Computed values

DFT (r2SCAN) run on VZn5 (Cmmm) finished: ρλ product along the least favorable axis = 28.6 ×10⁻¹⁶ Ω m²
DFT (r2SCAN) run on ZrPt6Ga (P4/mmm) finished: ρλ product along the least favorable axis = 17.1 ×10⁻¹⁶ Ω m²
DFT (r2SCAN) run on CrFe2Pt (P4/mmm) finished: ρλ product along the least favorable axis = 18.0 ×10⁻¹⁶ Ω m², spin polarization P of the electric current = -44 %
r²SCAN+rVV10 run on NaReBr6 (C2/m) finished: ρλ product along the least favorable axis = 137 ×10⁻¹⁶ Ω m², spin polarization P of the electric current = 100 %
DFT (r2SCAN) run on Mg5PtIn (P4/mmm) finished: ρλ product along the least favorable axis = 15.1 ×10⁻¹⁶ Ω m²
DFT (r2SCAN) run on Au3In2Sn2 (C2/m) finished: ρλ product along the least favorable axis = 18.8 ×10⁻¹⁶ Ω m²
DFT (r2SCAN) run on VPt7 (I4/mmm) finished: ρλ product along the least favorable axis = 13.8 ×10⁻¹⁶ Ω m², spin polarization P of the electric current = 9 %
DFT (r2SCAN) run on Ti5Cr7 (P-3m1) finished: ρλ product along the least favorable axis = 38.5 ×10⁻¹⁶ Ω m²
DFT (r2SCAN) run on HfPd6Sb (P4/mmm) finished: ρλ product along the least favorable axis = 28.1 ×10⁻¹⁶ Ω m²
DFT (r2SCAN) run on La2Y3Si4 (P21/c) finished: ρλ product along the least favorable axis = 49.2 ×10⁻¹⁶ Ω m², spin polarization P of the electric current = 34 %
DFT (r2SCAN) run on Y3Pd2PtSn3 (P-62m) finished: ρλ product along the least favorable axis = 47.3 ×10⁻¹⁶ Ω m²
DFT (r2SCAN) run on La2Ru3 (Cmce) finished: ρλ product along the least favorable axis = 140 ×10⁻¹⁶ Ω m²